Computed values

compound; symmetry; case; functional; remark; ¹⁷O HFC principal value A_ii (lowest in magnitude) [MHz]; intermediate-magnitude principal value of the ¹⁷O hyperfine tensor [MHz]; ¹⁷O principal hyperfine coupling constant (largest in magnitude) [MHz]; core-polarization contribution to the ¹⁷O isotropic hyperfine coupling constant [MHz]
α-quartz SiO2; P3221; N on O's site next to P on Si's site, charge +1, spin 1/2, about C1 symmetry, nucleus: O with 2 Si at 1.60 to 1.62 Å, 2.69 Å from the atom with the most spin; HSE06; -; 4.82; 4.86; -16.0; 5.60
bixbyite In₂O₃; -; Si_In-Oᵢ complex, charge 0, spin 1/2, on the In site with 6 O at a mean 2.19 Å, about C1 symmetry, nucleus: O with 1 Si at 1.68 Å and 3 In at 2.15 to 2.36 Å, 4.56 Å from the atom with the most spin; HSE06; this charge is never the stable one; -5.14; -5.21; -17.0; 3.10
rock-salt MgO; -; V_Mg-Hᵢ complex, charge +1, spin 1, about Cs symmetry, nucleus: O with 6 Mg at 2.08 to 2.14 Å, 5.11 Å from the atom with the most spin, mean of 2 alike; HSE06; HSE06, which gave the structure, may spread the hole too far; 1.72; 1.76; -6.65; 2.27
monoclinic HfO₂; -; B_Hf, charge +1, spin 1, about C1 symmetry, nucleus: O with 3 Hf at 2.07 to 2.12 Å, 2.85 Å from the atom with the most spin; HSE06; a lower, rearranged state exists; -1.29; -2.78; -11.4; 3.10
theta-Al₂O₃; -; V_Al, charge 0, spin 3/2, on the Al site with 4 O at a mean 1.77 Å, about C2 symmetry, nucleus: O with 3 Al at 1.80 to 1.93 Å, 3.06 Å from the atom with the most spin, mean of 2 alike; HSE06; the ground state is unsure; 9.46; 9.89; -70.1; 22.5
rutile GeO₂; -; N_O, charge +2, spin 1/2, about C1 symmetry, nucleus: O with 3 Ge at 1.89 to 1.92 Å, 2.34 Å from the atom with the most spin; HSE06; this charge is never the stable one; 2.21; 3.75; -41.6; 12.0
beta-Ga2O3; C2/m; Mn on Ga's site, charge 0, spin 2, on the Ga site with 6 O at a mean 2.00 Å, about C1 symmetry, nucleus: O with 2 Ga at 1.81 to 1.90 Å and 1 Mn at 2.07 Å, 2.07 Å from the atom with the most spin; HSE06; -; -13.0; -14.4; -20.9; 2.32
monoclinic ZrO2; P21/c; interstitial F next to interstitial H, charge +1, spin 1/2, about C1 symmetry, nucleus: O with 1 F at 2.14 Å, 3 Zr at 2.19 to 2.23 Å and 1 O at 2.25 Å, with the most spin; HSE06; -; 52.6; 53.0; -295; 100
sinoite (Si₂N₂O); -; B_Si, charge 0, spin 1/2, about C1 symmetry, nucleus: O with 2 Si at 1.61 to 1.64 Å, 2.73 Å from the atom with the most spin; HSE06; -; 2.93; 3.07; -7.70; 2.77
ZnGaInO₄; P2/m, no. 10; Nᵢ, Ga and Zn ordered in rows, charge +1, spin 1, about Cs symmetry, nucleus: O with 1 N at 1.24 Å, 1 Ga at 2.11 Å and 1 In at 2.31 Å, 1.24 Å from the atom with the most spin; HSE06; this charge is never the stable one; 27.1; -36.5; -62.5; 41.0
HfSiO4; I41/amd; Si on Hf's site, charge +2, spin 1, about C1 symmetry, nucleus: O with 1 Si at 1.57 Å and 1 Hf at 2.06 Å, 2.85 Å from the atom with the most spin; HSE06; a lower, rearranged state exists; 1.10; -1.22; -21.1; 6.59
rutile TiO₂; P4₂/mnm, no. 136; Al_Ti-V_O complex, charge +2, spin 1/2, about C1 symmetry, nucleus: O with 1 Al at 1.92 Å and 2 Ti at 2.18 to 2.20 Å, with the most spin; HSE06; -; 76.4; 77.6; -317; 113
ordered Hf₀.₅Zr₀.₅O₂; Pc, no. 7; Ga_Hf, polar orthorhombic phase, Hf and Zr in alternate (001) planes, charge +1, spin 1, about C1 symmetry, nucleus: O with 1 Hf at 2.02 Å, 1 Zr at 2.12 Å and 1 O at 2.26 Å, 2.86 Å from the atom with the most spin; HSE06; a lower, rearranged state exists; 24.6; 25.4; -116; 40.5
cubic Y2O3; Ia-3; N on O's site, charge 0, spin 1/2, about C1 symmetry, nucleus: O with 4 Y at 2.22 to 2.34 Å, 4.6 Å from the atom with the most spin; HSE06; -; -3.78; -3.82; -11.8; 2.15